[r2SCAN] Sr₂Rh₃P₃ (015) in Immm, No. 71: work function = 3.7 eV